DFT results

diffusion of the Al vacancy along the Σ5 (310)[001] symmetric tilt grain boundary in CsCl-type IrAl
functional: PBEsol
remark: not checked against measurements
E_seg relative to the same defect in bulk IrAl (negative = bound): 0.32 eV